{"formula": "Si vacancy with added 2 H near the interface of HfSiO4 on Si(001)", "case": "3.1 Å below the upper HfSiO4/Si(001) interface (interface 1), in the Si", "xc": "DFT-HSE06", "remark": "one site in one model; includes a wider rearrangement of the stack; the defect moves or rebonds away from this site; not checked against measurements", "binding energy (positive if bound) relative to 2 separate atoms of interstitial H 7.9 Å into the Si (Fermi level at the VBM of Si) [eV]": 2.24, "binding energy (positive if bound) relative to 2 separate atoms of interstitial H 7.9 Å into the Si (Fermi level at mid-gap of Si) [eV]": 3.37, "binding energy (positive if bound) relative to 2 separate atoms of interstitial H 7.9 Å into the Si (Fermi level at the CBM of Si) [eV]": 3.10}
{"formula": "C2H4 adsorbed on fluorinated monoclinic ZrO2(-111), with 18.0 F per nm²", "case": "coverage 0.75 per nm², intact", "xc": "rev-vdW-DF2//r²SCAN+rVV10", "remark": "not checked against measurements; the surface is metastable, as it has a lower form", "adsorption energy, negative when adsorption is favourable [eV]": -0.34}
{"formula": "NH3_ads + F_ads → NH2_ads + HF_ads on the NiSi(010) surface (axes b < a < c) terminated by both Ni and Si", "xc": "optB88-vdW//rev-vdW-DF2", "remark": "not checked against measurements", "surface reaction energy ΔE, each adsorbate in its own cell [eV]": 1.51}
{"formula": "bare rutile GeO2(110)", "case": "ordered monolayer of the thiol C8H18S (R-SH → RS* + H*, R = octyl, H* on a surface anion), 2.8 molecules per nm², 1 per cell", "xc": "optB88-vdW on rev-vdW-DF2 geometries", "remark": "not checked against measurements; sensitive to the slab's thickness", "grafting energy per molecule from the vapour onto the ungrafted surface (favourable when negative) [eV]": -2.36}
{"formula": "amorphous 1:2:1 indium-gallium-zinc oxide", "case": "Ga atom (neighbours O at 1.86, 1.90 and 1.93 Å; H at 1.54 Å; nearest metal Ga at 3.21 Å; 1.54 Å from the defect) at interstitial H (charge -1; as H on metal; nearest metals Ga at 1.5 Å, Ga at 2.6 Å, Ga at 2.8 Å, Ga at 3.4 Å and Zn at 3.4 Å)", "xc": "DFT-r2SCAN", "remark": "not checked against measurements; a learned potential made the glass; usually not the lowest form at this charge; includes a lasting rearrangement of the glass; without the cell's charged background, about 0.2 eV higher per unit of positive charge; with the core hole its sign may differ", "Ga 1s binding energy shift in the initial-state approximation, relative to the Ga mean in the pristine film [eV]": 0.00, "Ga 1s binding energy shift without final-state effects, relative to the same atom in the absence of the defect [eV]": -0.22}
{"formula": "clean IrO2(110) slab", "case": "etch step *OH + *OH → *O + H2O(g) (H2O forming from OH and a neighbouring OH; once the site has reacted with 2 HCl), surface area of 1.20 nm² per cell", "xc": "RPBE//r²SCAN+rVV10", "remark": "not checked against measurements; a better way to the gas may need less; a structure isn't fully relaxed; its electronic state is in doubt", "desorption energy (E_des) of the gas-phase product [eV]": 1.23}
{"formula": "(CH3)2NNH2 adsorbed on Ru(0001) precovered with 9.8 NH per nm²", "case": "1.02 nm² cell", "xc": "RPBE//rev-vdW-DF2", "remark": "the same calculation in rev-vdW-DF2 missed its lab check on clean surfaces; it binds differently on the clean surface", "adsorption energy penalty vs. the clean surface (positive = weaker binding) [eV]": 0.51}
{"formula": "PtAl2", "sg": "Fm-3m", "case": "substitutional Ga impurity at the Al site", "xc": "optB86b-vdW on r²SCAN geometries", "remark": "not checked against measurements", "Ga impurity formation energy, referenced to bulk Ga and bulk Al [eV]": 0.48}
{"formula": "gaseous NH2Br", "case": "name: bromoamine", "xc": "binary-encounter-Bethe (BEB) theory on G0W0 levels//ωB97X-D3(BJ)", "remark": "this method missed its lab check", "maximum total EI cross section [Å²]": 7.01}
{"formula": "α-cristobalite SiO2(101) surface with 4.9 single silanol groups per nm²", "case": "band of the bend of OH bonded to Si (mixed with the Si-O stretch of OH bonded to Si; the lower in wavenumber of 2 such; one mode per cell) at the reacting site after the step O-H* + SiMe3(OMe) → O-SiMe2(OMe)* + CH4, in-plane cell area of 1.6 nm²", "xc": "rev-vdW-DF2", "remark": "such values missed their lab check in r2SCAN+rVV10; the product may have lower forms", "ν̃_harm [cm⁻¹]": 870}
{"formula": "HfZrO4", "sg": "Pc", "case": "complex of a substitutional Ta impurity at the Hf site and a vacant O site, polar orthorhombic phase, Hf and Zr in alternate (001) planes, charge -2, spin 1/2, on the O site with 1 Hf and 2 Zr at a mean 2.11 Å, about C1 symmetry, nucleus: O with 2 Hf at 2.13 to 2.24 Å and 2 Zr at 2.16 to 2.24 Å, 5.15 Å from the atom with the most spin", "xc": "DFT-HSE06", "¹⁷O Fermi contact term [MHz]": -7.68, "¹⁷O dipolar hyperfine coupling T (A∥ = a_iso + 2T) [MHz]": -1.27, "quadrupolar coupling constant χ of oxygen-17 [MHz]": -1.38, "nuclear quadrupole coupling asymmetry η": 0.21, "net spin within the atom's Voronoi cell [electrons]": 0.008, "net s-electron spin within the atom's projector augmented-wave sphere [electrons]": 0.001}
{"formula": "amorphous 1:3:6 indium-gallium-zinc oxide", "case": "O atom (bonded to 1 Ga and 2 Zn; 3.36 Å from the defect) at an O vacancy holding one H (charge +1; as H on metal; the missing O was bonded to 4 Zn; nearest metals Zn at 1.8 Å, Zn at 2.1 Å, Zn at 2.7 Å, Zn at 2.8 Å and Ga at 3.5 Å)", "xc": "LAK on r²SCAN geometries", "remark": "such values missed their lab check; a learned potential made the glass", "NQCC C_Q for ¹⁷O [MHz]": 4.76}
{"formula": "zinc blende SiGe", "sg": "F-43m", "case": "substitutional Tc impurity at the Si site, an ordered alloy, charge 0, spin 1/2, about D2d symmetry, nucleus: Ge with 3 Si at 2.40 to 2.41 Å and 1 Tc at 2.42 Å, 2.42 Å from the atom with the most spin, mean of 4 alike", "xc": "r²SCAN on HSE06 geometries", "remark": "the isotropic part lacks core polarization", "⁷³Ge isotropic HF parameter a [MHz]": 14.3, "anisotropic ⁷³Ge hyperfine coupling constant b (A∥ = a + 2b) [MHz]": 1.17}
{"formula": "NbSi2", "sg": "P6_222", "case": "substrate-free layer, 1.2 nm thick, parallel to the (10-10) plane, 17 atomic planes thick, silicon outermost on each side, initially 0.66 Å from the silicon plane beneath, conduction along [1-210] at 300 K", "xc": "RPBE on rescaled r²SCAN geometries", "remark": "not checked against measurements", "ballistic conductance per width G/W at -0.2 eV relative to the Fermi level [G₀/nm]": 3.77, "ballistic conductance per width G/W at -0.1 eV relative to the Fermi level [G₀/nm]": 3.62, "ballistic conductance per width G/W at +0.1 eV relative to the Fermi level [G₀/nm]": 4.08, "ballistic conductance per width G/W at +0.2 eV relative to the Fermi level [G₀/nm]": 4.02}
{"formula": "a single Rh adatom on Zr(0001)", "xc": "RPBE", "remark": "the same calculation in r2SCAN+rVV10 missed its lab check on metal adatoms; the adatom is metastable, as it's lower once it enters or rearranges the surface; the program warned about an electronic state; the slab's magnetism may be an artefact", "E_ads (vs. isolated atom, negative = bound) [eV]": -6.152}
{"formula": "adsorbate-free Ir(111)", "case": "Br atom (bonded to Si, and to Ir of the surface; one of 3 alike) of intact adsorbed SiBr4, adsorption density 0.98 nm⁻²", "xc": "r²SCAN on r²SCAN+rVV10 geometries", "remark": "at best metastable, as a reacted form is lower", "ground-state Bader charge of Br [e]": -0.38, "atoms-in-molecules (AIM) charge on Br with the core vacancy present and its charge counted [e]": 0.05, "core-hole-induced increase in the adsorbate's Bader electron count (overestimates CT)": 0.76}
{"formula": "hydrogen-passivated Ge(100)-2×1 surface with one hydrogen atom on each dimer atom", "case": "etch step (*Ge)GeF3 + HF(g) + NH3(g) → *GeH + GeF4(g) + NH3(g) (HF breaking the last Ge-Ge back bond, with NH3 as the proton's relay; once the site has reacted with 2 HF), simulation cell of 1.28 nm²", "xc": "r²SCAN+rVV10", "E_coads(with ZPE) − E_coads(without ZPE) for both molecules before reaction [eV]": 0.14}
{"formula": "elementary step cyclo[CH(SiI)CHCHCHCH]_ads → Cp_ads + SiI_ads at the cobalt/silicon-terminated CoSi2(110) surface", "xc": "rev-vdW-DF2", "remark": "not checked against measurements", "surface reaction energy ΔE, each adsorbate in its own cell [eV]": -0.39}
{"formula": "amorphous InGaZnO4 with 6.9 OH per nm²", "case": "band of the bend of OH bonded to Ga (the lower in wavenumber of 2 such; one mode per cell) at the reacting site before the step O-ZrCl3* + H2O → O-ZrCl2(OH)* + HCl (earlier: ZrCl4 binds at O-H and loses Cl as HCl), 1.2 nm² cell", "xc": "r²SCAN+rVV10", "remark": "not checked against measurements; one small patch, and a learned potential made the glass; other bonds also changed, which the equation doesn't show", "integrated IR absorption intensity per cell, polarised along the surface normal [km/mol]": 12}
{"formula": "reactant complex (RC) of the oxidative addition Rh(CH2CHCH2)(CO)(g) + H2S(g) → RhH(CH2CHCH2)(SH)(CO)(g)", "case": "spin multiplicity 1", "xc": "PW6B95-D3(BJ)//ωB97X-D3(BJ)", "remark": "not checked against measurements", "enthalpy relative to the separated reactants at 298 K [kJ mol⁻¹]": -104.4}
{"formula": "amorphous In-Ga-Zn oxide (In:Ga:Zn = 10:1:1)", "case": "defect-free", "xc": "r²SCAN ΔSCF", "remark": "such values missed their lab check; a learned potential made the glass", "mean O 1s minus Ga 2p BE difference, change relative to crystalline β-Ga2O3 (average of 7 quenched samples) [eV]": -0.47, "Δ⟨BE(O 1s) − BE(Ga 2p)⟩ vs. crystalline β-Ga2O3, lowest of 7 quenched samples [eV]": -0.58, "Δ(mean ΔBE O 1s − Ga 2p) vs crystalline β-Ga2O3, highest among 7 quenched samples [eV]": -0.34, "1σ spread of the change in the mean binding energy difference (O 1s − Ga 2p) across 7 quenched samples [eV]": 0.09, "change in the average core-level binding-energy difference O 1s minus In 3d from crystalline In2O3, average of 7 quenched samples [eV]": -0.09, "sample-minus-crystalline In2O3 shift in the mean O 1s − In 3d binding-energy difference, min over 7 quenched samples [eV]": -0.16}
{"formula": "a Si vacancy near the interface of Al2O3 on 4H-SiC(0001)", "case": "4.0 Å into the 4H-SiC from interface 2, the C face, (000-1), of 4H-SiC against Al2O3, at a site bonded to 4 C", "xc": "DFT-r2SCAN", "remark": "one site in one model; the defect moves or rebonds away from this site; includes a wider rearrangement of the stack; involves a charge that breaks a bond of the interface's own; not converged with the cell's size; the same calculation in HSE06 missed its lab check", "defect level (+2/-2) above EV of 4H-SiC [eV]": 1.13, "defect level (-2/-3) above EV of 4H-SiC [eV]": 0.25}
{"formula": "Y in place of Zn at the 180° domain wall on (21-30) in wurtzite ZnO", "case": "an IDB* with a kink every 2½ cells, whose step moves those kinks, charge +1, one defect per 89 Å² of wall", "xc": "r²SCAN on r²SCAN+rVV10 geometries", "remark": "not checked against measurements", "energy barrier for moving the defect-free domain wall over the same wall area [eV]": 0.486}
{"formula": "amorphous In-Ga mixed oxide with a molar In-to-Ga ratio of 1:2", "case": "In atom (bonded to 5 O; 3.16 Å from the defect) at interstitial H (charge -1; as a hydroxyl; nearest metals Ga at 2.5 Å, Ga at 2.6 Å, In at 2.7 Å, In at 3.2 Å and Ga at 3.2 Å)", "xc": "LAK on r²SCAN geometries", "remark": "such values missed their lab check, which had only other elements; a learned potential made the glass; metals trap two of the electrons, and in HSE06 such forms are almost never as stable as charge +1", "¹¹⁵In NQCC (C_Q) [MHz]": 238}